Computed values

According to DFT-r2SCAN, magnesium telluride (MgTe) (F4̄3m) has a lattice thermal conductivity along the most conductive direction at 300 K (BTE, r2SCAN) of 18.13 W/m-K and a r2SCAN gain in phonon thermal conductivity at 300 K with all elements monoisotopic of 6.1 %.
According to DFT-r2SCAN, Ba₄ZrN₄ (P1̄) has a lattice thermal conductivity along the most conductive direction at 300 K (BTE, r2SCAN) of 1.25 W/m-K.
According to DFT-r2SCAN, MgSn(BO3)2 (R-3) has a lattice thermal conductivity along the most conductive direction at 300 K (BTE, r2SCAN) of 17.65 W/m-K.
At the DFT-r2SCAN level, chalcopyrite BeSiAs₂ shows a lattice thermal conductivity along the most conductive direction at 300 K (BTE, r2SCAN) of 124.73 W/m-K.
According to DFT-r2SCAN, Ga₄TiO₈ (C2/m) has a lattice thermal conductivity along the most conductive direction at 300 K (BTE, r2SCAN) of 17.17 W/m-K.
According to DFT-r2SCAN, PbSb2O6-type SrSb2O6 (P-31m) has a lattice thermal conductivity along the most conductive direction at 300 K (BTE, r2SCAN) of 13.03 W/m-K.
At the DFT-r2SCAN level, Er₂GeO₅ (P2₁/c) shows a lattice thermal conductivity along the most conductive direction at 300 K (BTE, r2SCAN) of 4.54 W/m-K.
According to DFT-r2SCAN, SrCdCl₄ (I4₁/a) has a lattice thermal conductivity along the most conductive direction at 300 K (BTE, r2SCAN) of 0.79 W/m-K.
At the DFT-r2SCAN level, Zn₃Se₂S (Cc) shows a lattice thermal conductivity along the most conductive direction at 300 K (BTE, r2SCAN) of 15.57 W/m-K.
At the DFT-r2SCAN level, potassium tetratitanate (K₂Ti₄O₉) (C2/m) shows a lattice thermal conductivity along the most conductive direction at 300 K (BTE, r2SCAN) of 4.22 W/m-K.
According to DFT-r2SCAN, copper germanium sulfide (Cu₂GeS₃) (Cmc2₁) (temperature: 300) has a lattice thermal conductivity along the most conductive direction at 300 K (BTE, r2SCAN) of 6.74 W/m-K, a κL (avg., isotopically pure, 300 K, r2SCAN-BTE) of 6.62 W/m-K, a relative weight of four-phonon processes in the scattering of heat-conducting phonons at 300 K (r2SCAN Boltzmann transport) of 13.6 %, a κ-weighted median phonon MFP (r2SCAN, BTE, 300 K) of 143.3 nm, a lattice contribution to the thermal conductivity along a at 300 K (Boltzmann transport, r2SCAN functional) of 6.46 W/m-K and a component of the lattice thermal conductivity tensor along b at 300 K (DFT-r2SCAN, BTE) of 6.53 W/m-K. When Cu2GeS3 (high-temperature, F-43m) is measured, the thermal conductivity is 1.2 W/(m K) (300 K).
According to r2SCAN+rVV10, AgMg2InTe4 (Pmn21) (temperature: 300) has a lattice thermal conductivity along the most conductive direction at 300 K (BTE, r2SCAN) of 2.21 W/m-K, a κL (avg., isotopically pure, 300 K, r2SCAN-BTE) of 2.05 W/m-K, a relative weight of four-phonon processes in the scattering of heat-conducting phonons at 300 K (r2SCAN Boltzmann transport) of 26.7 %, a κ-weighted median phonon MFP (r2SCAN, BTE, 300 K) of 78.5 nm, a lattice contribution to the thermal conductivity along a at 300 K (Boltzmann transport, r2SCAN functional) of 2.01 W/m-K and a component of the lattice thermal conductivity tensor along b at 300 K (DFT-r2SCAN, BTE) of 1.85 W/m-K.
According to DFT-r2SCAN, scheelite-type yttrium arsenate (I4₁/a) has a lattice thermal conductivity along the most conductive direction at 300 K (BTE, r2SCAN) of 12.99 W/m-K.
At the DFT-r2SCAN level, ZnBeGe₂N₄ (Pc) (temperature: 300) shows a lattice thermal conductivity along the most conductive direction at 300 K (BTE, r2SCAN) of 46.16 W/m-K, a κL (avg., isotopically pure, 300 K, r2SCAN-BTE) of 49.22 W/m-K, a relative weight of four-phonon processes in the scattering of heat-conducting phonons at 300 K (r2SCAN Boltzmann transport) of 2.1 %, a κ-weighted median phonon MFP (r2SCAN, BTE, 300 K) of 256.3 nm, a lattice contribution to the thermal conductivity along a at 300 K (Boltzmann transport, r2SCAN functional) of 41.47 W/m-K and a component of the lattice thermal conductivity tensor along b at 300 K (DFT-r2SCAN, BTE) of 45.26 W/m-K.
At the r2SCAN+D4 level, GaS (R3m) shows a lattice thermal conductivity along the most conductive direction at 300 K (BTE, r2SCAN) of 40.69 W/m-K.
According to DFT-r2SCAN, CuHg₂InSe₄ (I4̄2m) (temperature: 300) (remark: without scattering by electrons) has a lattice thermal conductivity along the most conductive direction at 300 K (BTE, r2SCAN) of 1.36 W/m-K, a κL (avg., isotopically pure, 300 K, r2SCAN-BTE) of 1.23 W/m-K, a lattice contribution to the thermal conductivity along a at 300 K (Boltzmann transport, r2SCAN functional) of 1.36 W/m-K, a component of the lattice thermal conductivity tensor along b at 300 K (DFT-r2SCAN, BTE) of 1.36 W/m-K and a c-axis phonon thermal conductivity κph at T = 300 K (Boltzmann transport equation, r²SCAN meta-GGA) of 0.94 W/m-K.
At the DFT-r2SCAN level, BaTi₂Nb₂O₆ (I4/mmm) (temperature: 300) (remark: without scattering by electrons; metallic, and in good metals electrons carry most of the heat; the lattice part leaves out scattering by electrons, so may be too high) shows a lattice thermal conductivity along the most conductive direction at 300 K (BTE, r2SCAN) of 7.83 W/m-K, a κL (avg., isotopically pure, 300 K, r2SCAN-BTE) of 6.96 W/m-K, a lattice contribution to the thermal conductivity along a at 300 K (Boltzmann transport, r2SCAN functional) of 7.83 W/m-K, a component of the lattice thermal conductivity tensor along b at 300 K (DFT-r2SCAN, BTE) of 7.83 W/m-K and a c-axis phonon thermal conductivity κph at T = 300 K (Boltzmann transport equation, r²SCAN meta-GGA) of 5.08 W/m-K.
At the r2SCAN+rVV10 level, CaSc₂S₄ (Pnma) shows a lattice thermal conductivity along the most conductive direction at 300 K (BTE, r2SCAN) of 6.16 W/m-K.
According to r2SCAN+rVV10, ordered Mg₀.₄Cd₀.₂Zn₀.₄S (I4̄m2) has a lattice thermal conductivity along the most conductive direction at 300 K (BTE, r2SCAN) of 10.67 W/m-K.
At the r2SCAN+rVV10 level, Al2SbAs (I-42d) shows a lattice thermal conductivity along the most conductive direction at 300 K (BTE, r2SCAN) of 42.79 W/m-K.
At the DFT-r2SCAN level, MgCd7O8 (P3m1) shows a lattice thermal conductivity along the most conductive direction at 300 K (BTE, r2SCAN) of 7.66 W/m-K.
According to DFT-r2SCAN, La₃AlS₆ (Cmc2₁) has a lattice thermal conductivity along the most conductive direction at 300 K (BTE, r2SCAN) of 3.50 W/m-K.
According to DFT-r2SCAN, ordered Hg₀.₅Cd₀.₅Se₀.₅S₀.₅ (I2₁2₁2₁) (temperature: 300) has a lattice thermal conductivity along the most conductive direction at 300 K (BTE, r2SCAN) of 0.91 W/m-K, a κL (avg., isotopically pure, 300 K, r2SCAN-BTE) of 0.79 W/m-K, a relative weight of four-phonon processes in the scattering of heat-conducting phonons at 300 K (r2SCAN Boltzmann transport) of 40.8 %, a κ-weighted median phonon MFP (r2SCAN, BTE, 300 K) of 6.4 nm, a lattice contribution to the thermal conductivity along a at 300 K (Boltzmann transport, r2SCAN functional) of 0.90 W/m-K and a component of the lattice thermal conductivity tensor along b at 300 K (DFT-r2SCAN, BTE) of 0.91 W/m-K.
At the DFT-r2SCAN level, alpha-NaFeO2-type SrHfN₂ shows a lattice thermal conductivity along the most conductive direction at 300 K (BTE, r2SCAN) of 7.68 W/m-K.